Calculated properties

Q: What does optB88-vdW//rev-vdW-DF2 give for the reaction Hf(HN(CH3)2)(N(CH3)2)2N* → Hf(N(CH3)2)2N* + HN(CH3)2* on Hf/N-terminated HfN(100) (remark: the same calculation in rev-vdW-DF2 missed its lab check; no saddle, and the path may rise further)?
A: The ΔE_max of the proposed path vs. adsorbed reactant is 1.02 eV.

Task: estimate the r²SCAN on r²SCAN+rVV10 geometries result for a surface N atom (bonded to 5 Ti, and to Ga of the adsorbate; level with the adsorbate-free surface's top heavy atom) beside the adsorbed product of the step GaEt3 → GaEt2* + Et* on bare TiN(100) (coverage 0.86 per nm²) (remark: the product may have lower forms).
Answer: Bader atomic charge q(N) in the electronic ground state -1.76 e and Bader charge of N with the core hole (hole charge included) -1.48 e